Simulation summary

Co5 Cr1 [No. 189] was studied in SevenNet-l3i5 (machine-learned potential), where its K0 equals 169 GPa.
Within r2SCAN+D3(BJ), S9 Sn4 Te1 Zr1 [No. 156] is found to have a formation energy per atom of -0.78 eV/atom.
Ag1 Al1 La1 Zn2 [No. 44] was studied in MACE-MPA-0 (machine-learned potential), where its isotropic shear modulus μ (Hill approximation) equals 24.72 GPa, its Hill Young's modulus EH equals 66.05 GPa, its ν (Hill average) equals 0.336, its polycrystalline longitudinal sound velocity equals 3.962 km/s, its polycrystalline transverse sound velocity equals 1.969 km/s and its ΘD (elastic) equals 238.2 K.
Sc2AlF9 [P-3m1] (-1.6% biaxial strain in the (0001) plane) was studied in DFT (LDA), where its strain energy equals 2.675 meV atom⁻¹ and its average in-plane stress (tensile positive) equals -1.868 GPa.
Ag4 Ba1 Ca3 Sn4 [No. 5] was studied in rev-vdW-DF2, where its density of electronic states g(E) within roughly 0.4 eV on either side of the Fermi level equals 0.336 states/eV per atom.
Within DFT (PBEsol), Cd1 Mg2 Te4 Zn1 [No. 115] (at 1.5 GPa) is found to have a lowest optical phonon frequency at Γ (imaginary shown as negative) of 29.49 cm⁻¹, a ⟨ε∞⟩ of 7.115 and a direction-averaged n(0) of 2.667.
MgZrO3 [R-3c] was studied in DFT (PBEsol), where its formation energy per atom equals -3.12 eV/atom.
Ag3 Au1 Cs1 Rb1 Sb2 [No. 8] was studied in DFT (r2SCAN), where its mean Sb-site bond distance (CN = 4) equals 2.645 angstrom.